DFT results

When a (011) slab of murashkoite (FeP) is calculated with RPBE, the adsorption energy of atomic hydrogen at the GGA-RPBE level is -0.15 eV.
When LaCu2P2 (100) [P4/nmm] is calculated with RPBE, the adsorption energy of atomic hydrogen at the GGA-RPBE level is -0.40 eV, the RPBE Ead(CH3) is 0.66 eV and the RPBE ΔΔE_ads (H − CH3) is -1.05 eV.
When MgPtSn (111) [F-43m] is calculated with RPBE, the adsorption energy of atomic hydrogen at the GGA-RPBE level is -0.24 eV, the RPBE Ead(CO) is -0.95 eV and the RPBE ΔΔE_ads (H − CO) is 0.71 eV.
We ran RPBE on the (11-21) surface of Ca3Mg3AlSi2 [P-62m] and found that its adsorption energy of atomic hydrogen at the GGA-RPBE level is -0.68 eV.
We ran RPBE on Eu2Cu4As5 (001) [I4/mmm] and found that its adsorption energy of atomic hydrogen at the GGA-RPBE level is -0.06 eV and its RPBE Ead(CH3) is 0.54 eV.
We ran RPBE on Pt5Au (001) [P4/mmm] and found that its adsorption energy of atomic hydrogen at the GGA-RPBE level is -0.50 eV, its RPBE Ead(OH) is 0.48 eV and its RPBE ΔΔE_ads (H − OH) is -0.98 eV.
When Hf4Zn2C3 (0001) [R-3m] is calculated with RPBE, the adsorption energy of atomic hydrogen at the GGA-RPBE level is -0.05 eV.
When PtBiSb (100) [P2_13] is calculated with RPBE, the adsorption energy of atomic hydrogen at the GGA-RPBE level is 0.13 eV, the RPBE Ead(CO) is -0.54 eV and the RPBE ΔΔE_ads (H − CO) is 0.67 eV.
When HfFe2Si2 (001) [I4/mmm] is calculated with RPBE (remark: relaxed again to a c axis 12% shorter than its try's), the adsorption energy of atomic hydrogen at the GGA-RPBE level is -0.15 eV, the adsorption energy of atomic nitrogen at the GGA-RPBE level is -0.86 eV and the ΔE_H* − ΔE_N* (RPBE) is 0.72 eV.
When the (100) surface of CuZnS2 [P-4m2] is calculated with RPBE, the adsorption energy of atomic hydrogen at the GGA-RPBE level is -0.56 eV.
When FeCoAlSi (210) [F-43m] is calculated with RPBE, the adsorption energy of atomic hydrogen at the GGA-RPBE level is -0.40 eV, the adsorption energy of atomic sulfur at the GGA-RPBE level is -2.25 eV and the ΔE_H* − ΔE_S* (RPBE) is 1.85 eV.
When Ni2ZnGe (100) [P2_1] is calculated with RPBE, the adsorption energy of atomic hydrogen at the GGA-RPBE level is -0.08 eV, the RPBE Ead(CH3) is 1.06 eV and the RPBE ΔΔE_ads (H − CH3) is -1.14 eV.
When MoIrPd (100) [P2/m] is calculated with RPBE, the adsorption energy of atomic hydrogen at the GGA-RPBE level is -0.24 eV, the RPBE Ead(CO) is -1.07 eV and the RPBE ΔΔE_ads (H − CO) is 0.84 eV.
We ran RPBE on Mg2Rh2PdSn4 (0001) [P3m1] and found that its adsorption energy of atomic hydrogen at the GGA-RPBE level is -0.09 eV, its RPBE Ead(CO) is -1.08 eV and its RPBE ΔΔE_ads (H − CO) is 0.99 eV.
We ran RPBE on MgRhSb (111) [F-43m] and found that its adsorption energy of atomic hydrogen at the GGA-RPBE level is -0.41 eV, its RPBE Ead(CO) is -1.69 eV and its RPBE ΔΔE_ads (H − CO) is 1.28 eV.
We ran RPBE on EuCo2As2 (001) [I4/mmm] and found that its adsorption energy of atomic hydrogen at the GGA-RPBE level is -0.21 eV, its adsorption energy of atomic nitrogen at the GGA-RPBE level is 0.09 eV and its ΔE_H* − ΔE_N* (RPBE) is -0.30 eV.
We ran RPBE on Rh5Te (001) [P4/nmm] and found that its adsorption energy of atomic hydrogen at the GGA-RPBE level is 0.11 eV, its RPBE Ead(CO) is -0.02 eV and its RPBE ΔΔE_ads (H − CO) is 0.13 eV.
We ran RPBE on RhIrCu2 (0001) [R-3m] and found that its adsorption energy of atomic hydrogen at the GGA-RPBE level is -0.07 eV, its RPBE Ead(CO) is -0.54 eV and its RPBE ΔΔE_ads (H − CO) is 0.47 eV.
We ran RPBE on Ti2Mo5S13 (0001) [R3] (remark: relaxed again to a c axis 12% longer than its try's) and found that its adsorption energy of atomic hydrogen at the GGA-RPBE level is -0.21 eV, its adsorption energy of atomic sulfur at the GGA-RPBE level is -1.24 eV and its ΔE_H* − ΔE_S* (RPBE) is 1.04 eV.
We ran RPBE on CoCuGa3 (10-10) [P3m1] and found that its adsorption energy of atomic hydrogen at the GGA-RPBE level is -0.05 eV, its adsorption energy of atomic sulfur at the GGA-RPBE level is -0.79 eV and its ΔE_H* − ΔE_S* (RPBE) is 0.74 eV.
When LaNi2Ge2 (103) [I4/mmm] is calculated with RPBE, the adsorption energy of atomic hydrogen at the GGA-RPBE level is 0.00 eV, the adsorption energy of atomic nitrogen at the GGA-RPBE level is -0.14 eV and the ΔE_H* − ΔE_N* (RPBE) is 0.13 eV.
We ran RPBE on SmCoSi2 (110) [Cmcm] and found that its adsorption energy of atomic hydrogen at the GGA-RPBE level is -0.29 eV, its adsorption energy of atomic nitrogen at the GGA-RPBE level is -0.63 eV and its ΔE_H* − ΔE_N* (RPBE) is 0.34 eV.
We ran RPBE on Rh3Te8 (001) [P2/m] and found that its adsorption energy of atomic hydrogen at the GGA-RPBE level is 0.36 eV, its RPBE Ead(CO) is -0.01 eV and its RPBE ΔΔE_ads (H − CO) is 0.38 eV.
When the (010) surface of VNi2Pd4Pt3 [Pm] is calculated with RPBE, the adsorption energy of atomic hydrogen at the GGA-RPBE level is -0.44 eV, the RPBE Ead(OH) is -0.97 eV and the RPBE ΔΔE_ads (H − OH) is 0.54 eV.
We ran RPBE on LaIrSi (110) [P2_13] and found that its adsorption energy of atomic hydrogen at the GGA-RPBE level is -0.76 eV, its RPBE Ead(CH3) is 0.15 eV and its RPBE ΔΔE_ads (H − CH3) is -0.91 eV.
When MgNiCu (101) [Imma] is calculated with RPBE, the adsorption energy of atomic hydrogen at the GGA-RPBE level is -0.57 eV.
We ran RPBE on ScCuSn (10-12) [P6_3mc] and found that its adsorption energy of atomic hydrogen at the GGA-RPBE level is -0.65 eV.
When NbNiB (010) [Cmcm] is calculated with RPBE, the adsorption energy of atomic hydrogen at the GGA-RPBE level is -0.58 eV, the RPBE Ead(CH3) is 0.53 eV and the RPBE ΔΔE_ads (H − CH3) is -1.12 eV.
We ran RPBE on NpAl2Si2 (11-20) [P-3m1] and found that its adsorption energy of atomic hydrogen at the GGA-RPBE level is -0.75 eV.
We ran RPBE on Fe3Pd2CuSb3 (001) [Cmme] and found that its adsorption energy of atomic hydrogen at the GGA-RPBE level is 0.60 eV, its RPBE Ead(CO) is -0.50 eV and its RPBE ΔΔE_ads (H − CO) is 1.10 eV.
We ran RPBE on Cu2Al (110) [I4/mmm] and found that its adsorption energy of atomic hydrogen at the GGA-RPBE level is 0.09 eV, its RPBE Ead(CH3) is 1.10 eV and its RPBE ΔΔE_ads (H − CH3) is -1.01 eV.
We ran RPBE on orthorhombic NiGe (011) [Pnma] and found that its adsorption energy of atomic hydrogen at the GGA-RPBE level is -0.01 eV, its adsorption energy of atomic oxygen at the GGA-RPBE level is 0.78 eV and its ΔE_H* − ΔE_O* (RPBE) is -0.78 eV.